Formula; Symmetry; Theory; Result
monoclinic SrCo2(PO4)2·2H2O; C2/m, monoclinic; r2SCAN+U shifted to the HSE06 gap; "refractive index along the b axis at 589 nm 1.69; n (λ = 589 nm, E at 24° to a) 1.70; refractive index at 589 nm at 49° to the c axis 1.73"
monoclinic SnFeMgLaO6; Pc, monoclinic; r2SCAN+U shifted to the HSE06 gap; "refractive index at 589 nm at 46° to the c axis 2.11; refractive index along the b axis at 589 nm 2.13; n (λ = 589 nm, E at 12° to a) 2.13"
triclinic C3H7KN8O4; P-1, triclinic; r2SCAN+rVV10 shifted to the HSE06 gap; "n (λ = 589 nm, E at 7° to a) 1.48; refractive index at 589 nm in a direction 31° from the b axis 1.76; refractive index at 589 nm at 51° to the c axis 1.92"
C7H9BrCuN; C2/c; r2SCAN+rVV10 shifted to the HSE06 gap; "refractive index n for 589 nm light polarised nearly normal to the b–c plane 1.70; refractive index along the b axis at 589 nm 1.94; refractive index at 589 nm at 8° to the c axis 1.96"